Computed values

TaTeS in P21/m
functional: r²SCAN+rVV10
crystal density: 8.08 g/cc
signed distance to the hull of all other phases (positive above): 59 meV/atom
cohesive energy: 5.43 eV atom⁻¹
electronic DOS g(EF): 0.41 per eV per atom

PbBiNi2O6 in R3
functional: r²SCAN+U
crystal density: 8.68 g/cc
signed distance to the hull of all other phases (positive above): 36 meV/atom
electronic DOS g(EF): 0.20 per eV per atom